Simulation summary

DFT (r2SCAN) gives Sc2AsSb (space group Imma) a ΔE vs. R-3m order of 24.71 meV per atom.